First-principles data

According to r2SCAN meta-GGA, fluorite-type Ga2Pt has a lowest optical phonon at the zone centre (negative if imaginary) of 164.9 cm⁻¹, an electron-phonon coupling constant λ of 0.702 and an electrons' mean free path at 300 K of 7.893 nm. According to DFT-LDA, ZnPbSSe (#186) (external pressure of 2 GPa) has a lowest optical phonon at the zone centre (negative if imaginary) of 20.94 cm⁻¹. At the DFT (PBEsol) level, Au2SrSi2 (#139) (fixed LaAu2Si2 cell) shows a lowest optical phonon at the zone centre (negative if imaginary) of 60.20 cm⁻¹. According to MACE-MPA-0 (machine-learned potential), Ba3Ti2Te6 (I4/mmm) has a lowest optical phonon at the zone centre (negative if imaginary) of 21.95 cm⁻¹. At the DFT (PBEsol) level, Ru5Ni (P4/mmm) (on the lattice of Fe5Ni) shows a lowest optical phonon at the zone centre (negative if imaginary) of 123.5 cm⁻¹. At the MACE-MPA-0 (machine-learned potential) level, AlGaB2N4 (#160) shows a lowest optical phonon at the zone centre (negative if imaginary) of 110.2 cm⁻¹. According to DFT (PBEsol), NiGe (#198) has a lowest optical phonon at the zone centre (negative if imaginary) of 82.39 cm⁻¹. At the DFT-LDA level, V6PtSi (Pm-3) shows a lowest optical phonon at the zone centre (negative if imaginary) of 153.7 cm⁻¹. At the SevenNet-l3i5 (machine-learned potential) level, AuNiHfTi (#99) shows a lowest optical phonon at the zone centre (negative if imaginary) of 73.09 cm⁻¹. According to MACE-MPA-0 (machine-learned potential), Al2MnV (#216) has a lowest optical phonon at the zone centre (negative if imaginary) of 159.9 cm⁻¹. According to DFT (PBEsol), BiY2SbSe6 (#6) (fixed Y2BiSbS6 cell) has a lowest optical phonon at the zone centre (negative if imaginary) of 47.71 cm⁻¹. At the DFT-LDA level, anti-CdI2-type Ti2O (shear strain of +4.5% between the [11-20] and [1-100] directions) shows a lowest optical phonon at the zone centre (negative if imaginary) of 144.4 cm⁻¹.